HSE06 hybrid DFT predicts that the (001) surface plane of manganese monoboride (MnB) in Cmcm (t_film = 13.2 Å) has a calculated VBM–CBM gap of 0.00 eV. When bulk MnB (Pnma) is measured, the band gap is 0 eV (a metal, no gap).
r²SCAN+rVV10 gives a Ga substitutional on Ni (Ga_Ni) (site 2 of 5) in Fe₄Co₂PtNi₉ in Pmmm (dopant: Ga, 5.56%) a density of states within about 0.4 eV of the Fermi energy of 0.543 states/eV per atom, a spin polarization near EF of -47.19 %, a total spin moment ms of the cell of 44.15 μB and a highest spin magnetic moment among all atomic sites of 3.217 μB.
DFT-LDA predicts that a Cr substitutional on Mo (Cr_Mo) (site 4 of 5) in W₃Mo₅ in Pmm2 (dopant: Cr, 20%) has a density of states within about 0.4 eV of the Fermi energy of 0.646 states/eV per atom.
DFT-LDA gives the (010) Y₆NiBr₁₀ surface in P1̄ (t_film = 8.1 Å) a CBM depth below vacuum of 3.73 eV.
PET-OMat-S (machine-learned potential) predicts that a neutral Ge self-interstitial (Geᵢ) in SnGeO₂ in P4/nmm (32-site supercell, all Δμ = 0 relative to the elemental phases) (remark: doubtful: it includes the strain energy of another functional's geometry) has an energy of formation of 3.87 eV.
SevenNet-l3i5 (machine-learned potential) predicts that BaPbZr2O6 in R3 has a bulk elastic modulus of 67 GPa.
r²SCAN+D3(BJ) gives Hg₂TeO₄ in P2/c (remark: doubtful) a reciprocal of the direction-averaged inverse hole effective mass of 0.742 m0.
r2SCAN meta-GGA predicts that the (100) SrCa₂Pd₂ surface in P4/mbm (t_film = 11.8 Å) has a mean NN distance of 2.854 Å, a slab thickness between the outermost nuclei of 10.36 Å and a minimum atomic pair distance r_min of 2.691 Å.
HISS gives the (10-11) surface of Sn3As2S6 in P-3 (13.2 Å film) a calculated VBM–CBM gap of 1.94 eV.
r2SCAN meta-GGA predicts that a neutral Mg vacancy (site 2 of 2) in Mg3Hf2TaN6 in C2/m (36-atom cell) has a density of states within about 0.4 eV of the Fermi energy of 0.093 states/eV per atom.
DFT-LDA gives the (001) orthorhombic platinum monosilicide surface in Pnma (t_film = 11.8 Å) a work function Φ of 4.95 eV. When PtSi (Pnma) is measured, the work function is 5.4 eV (approximate mid-value of reported values).
rVV10 predicts that a sheet of Hf2SnSe5Te in Cm (1 layer) (remark: doubtful) has a work function Φ of 5.65 eV.
HISS+SOC predicts that HfZrV₂C₃N in P2/m (remark: doubtful: the cells may differ in a second way, such as a distortion that only some of them made, so their differences needn't come from the stated change) has a density of states within about 0.4 eV of the Fermi energy of 0.281 states/eV per atom.
r2SCAN meta-GGA gives a neutral Ag antisite on the Y site (Ag_Y) in Mg₃Y₃AgCuZn in P6̄ (supercell size: 27 atoms) a density of states within about 0.4 eV of the Fermi energy of 0.728 states/eV per atom.
HSE06 hybrid DFT gives a neutral Ge monovacancy (V_Ge) in La₅Ge₂Te in Fmmm (supercell size: 32 atoms) a density of states within about 0.4 eV of the Fermi energy of 0.931 states/eV per atom.
r2SCAN meta-GGA predicts that the neutral H interstitial (Hᵢ) in Y₈PtSe₃S₄ in R3̄m (supercell size: 32 atoms) has a max. displacement of host atoms of 0.034 Å.
r2SCAN meta-GGA gives a Si substitutional on Al (Si_Al) in Ga₃AlP₂As₂ in Amm2 (sublattice concentration 1/4) a length of lattice vector a of 3.968 Å, a b of 7.822 Å, a lattice constant c of 11.03 Å, an average distance from the dopant site to its 4 nearest neighbors of 2.345 Å and a relative change in mean atomic volume of -0.568 %.
SG4 predicts that TaPt₈ in I4/mmm has a density of states within about 0.2 eV of the Fermi energy of 0.881 states/eV per atom.
HSEsol predicts that the (010) La₆PSb₅ surface in C2/m (t_film = 13.5 Å) has a calculated VBM–CBM gap of 0.00 eV.
PET-MAD-S 1.6 (machine-learned potential) gives Ag2Tl2S3Te in P1 an atomic volume of 27.6 A^3/atom.
r²SCAN0 predicts that Ti2NbVO8 in Immm (remark: doubtful) has a calculated widest gap in the density of states around EF of 3.377 eV.
r2SCAN meta-GGA gives Cu substituting for Zn (site 3 of 4) in Hg3Zn5Te8 in Cm (1 in 10) a substitution energy E_sub of 1.13 eV.
DFT (PBEsol) gives β1-Cu₃Al in Fm3̄m a density of states within about 0.4 eV of the Fermi energy of 0.273 states/eV per atom.
BEEF-vdW gives the (100) YFeSi surface in P4/nmm (t_film = 6.0 Å) a calculated VBM–CBM gap of 0.00 eV.